At the r2SCAN with independent particles and HSE06's gap level, EuSO4 in I41/a (gap: HSE06, wavelength: 589, thickness: 500) shows an electronic permittivity by independent particles of 3.00. At the r2SCAN with spin-orbit coupling level, ZnAl2Te4 in I-4 shows a share of the conduction edge's spins on one axis in r2SCAN of 50 % and a valley splitting of the valence edge in r2SCAN of 0.000 meV.